Within r2SCAN+rVV10, trigonal TlSrAcBr$_6$ in P$\bar{3}$1c is found to have a zz component of the Ac electric-field-gradient tensor in its principal axis system of 7.05 ×10²¹ V/m², an EFG asymmetry parameter η at the Ac site of 0.00, a zz component of the Br electric-field-gradient tensor in its principal axis system of -7.03 ×10²¹ V/m², an EFG asymmetry parameter η at the Br site of 0.46, a modulus of the bromine nuclear quadrupole coupling e²Qq/h of 52.5 MHz and a position of the highest-frequency peak in the bromine NQR spectrum of 27.1 MHz.
monoclinic Ca$_3$Ga$_2$Ge$_2$ in C2/m was studied in DFT-r2SCAN, where its shear modulus of elasticity equals 35.8 GPa, its Young's modulus (Y) equals 86.7 GPa, its Poisson's ratio σ equals 0.21, its mass density equals 3.99 g/cm3, its incompressibility K equals 48.5 GPa and its universal anisotropy index A^U equals 0.52.
orthorhombic LuMnSi in Pnma was studied in r2SCAN + spin-orbit coupling, where its magnetic anisotropy constant K equals 0.81 MJ/m³ and its anisotropy energy E$_{ani}$ equals 0.27 meV per magnetic atom.
Within r2SCAN+U, monoclinic In$_2$CrF$_8$ in C2/m (remark: elastically unstable) is found to have a stiffness coefficient c$_{44}$ of -4.9 GPa, a stiffness coefficient c$_{55}$ of 57.6 GPa, a stiffness coefficient c$_{66}$ of 19.1 GPa, a stiffness coefficient c$_{15}$ of -34.7 GPa, a stiffness coefficient c$_{25}$ of 10.9 GPa and a stiffness coefficient c$_{35}$ of -2.4 GPa.
monoclinic KEu$_2$MoO$_6$ in C2/m was studied in DFT-r2SCAN, where its intraband plasma frequency equals 0.32 eV, its root-mean-square Fermi velocity equals 0.22 ×10⁵ m/s, its bulk resistivity × electron mean free path equals 123 ×10⁻¹⁶ Ω m², its smallest intraband plasma frequency equals 0.24 eV, its maximum Drude plasma frequency equals 0.40 eV and its electrical resistivity times electron mean free path (ρ·λ) for transport along the best axis equals 84.4 ×10⁻¹⁶ Ω m².
monoclinic Y$_6$As$_3$P$_2$Te in C2/m was studied in DFT-r2SCAN, where its stiffness coefficient c$_{44}$ equals 80.9 GPa, its stiffness coefficient c$_{55}$ equals 49.9 GPa, its stiffness coefficient c$_{66}$ equals 46.0 GPa, its stiffness coefficient c$_{15}$ equals 16.8 GPa, its stiffness coefficient c$_{25}$ equals -8.4 GPa and its stiffness coefficient c$_{35}$ equals -7.3 GPa.
Within DFT-HSE06, trigonal Cs$_2$CeScSe$_4$ in P$\bar{3}$m1 is found to have a computed E$_g$^dir of 2.66 eV.
Within r2SCAN+rVV10, rhombohedral BiSb in R3m is found to have a per-atom electron population of the occupied Bi(6s) states of 1.9, an occupied Bi 6s band center relative to the Fermi level of -11.09 eV, a per-atom electron population of the occupied Bi(6p) states of 2.9, an occupied Bi 6p band center relative to the Fermi level of -3.22 eV, a per-atom electron population of the occupied Sb(5s) states of 1.8 and an occupied Sb 5s band center relative to the Fermi level of -9.14 eV.
Within DFT-r2SCAN, Ni2InTe in Pbcm is found to have an intraband plasma frequency of 3.95 eV, a root-mean-square Fermi velocity of 4.08 ×10⁵ m/s, a bulk resistivity × electron mean free path of 14.2 ×10⁻¹⁶ Ω m², a smallest intraband plasma frequency of 3.63 eV, a maximum Drude plasma frequency of 4.15 eV and an electrical resistivity times electron mean free path (ρ·λ) for transport along the best axis of 12.1 ×10⁻¹⁶ Ω m².
Within DFT-r2SCAN, tetragonal TiMnPd$_2$ in I4/mmm is found to have a cell volume per atom of 15 A^3/atom.
monoclinic Na$_3$Pm$_2$BiTe$_6$ in C2/m was studied in r2SCAN+rVV10, where its m$_e$* at 9° from the ab-plane normal equals 0.62 mₑ, its electron mass 9° off the a-axis equals 0.82 mₑ and its electron effective mass along [010] equals 0.91 mₑ.
ZnNiP2O7 in P-1 was studied in r2SCAN+U shifted to the HSE06 gap, where its n (λ = 589 nm, E at 5° to c) equals 1.72, its refractive index n at 12° from [100] (λ = 589 nm) equals 1.75 and its n(589 nm) at 26° from the b axis equals 1.75.